Calculated properties

At the RPBE//rev-vdW-DF2 level, the reaction Ru(hfac)2(CO)2* → Ru(hfac)2(CO)* + CO* on Ru(0001) precovered with 12.6 Si per nm² (1.59 nm² cell, hfac: hexafluoroacetylacetonate) (remark: the layer has a lower arrangement that the search missed; the surface itself rearranges; the search may have missed a lower arrangement of the layer) shows an apparent activation energy relative to the gas-phase reactant of 2.29 eV. At the optB88-vdW//rev-vdW-DF2 level, the reaction Mo(CH2CHCH2)Cp(CO)2* → Mo(CH2CHCH2)(CO)2* + (Cp)* on Mo(110) precovered with 4.6 O per nm² (1.75 nm² cell) (remark: the same calculation in rev-vdW-DF2 missed its lab check on clean surfaces' barriers; the barrier may be too high, as the path starts above the reactants' lowest state; any barrier to entering the layer is left out; DFT didn't follow the whole path) shows an apparent activation energy relative to the gas-phase reactant of -2.22 eV.